First-principles data

CoPt$_{2}$Ni$_{2}$ (space group #107), Pt-site Pb (Pb$_\text{Pt}$) (next to 4 Co, 4 Ni and 4 Pt), sublattice concentration 1/10
functional: r2SCAN+rVV10
remark: doubtful: it includes the strain energy of another functional's geometry
substitution energy: 1.18 eV

SrIrNiSb$_{2}$(100) (space group #129), t$_{film}$ = 6.8 Å
functional: r2SCAN meta-GGA
mean distance to the nearest neighbour: 2.674 Å
distance between the film's outermost nuclei: 5.068 Å
shortest distance between two atoms: 2.429 Å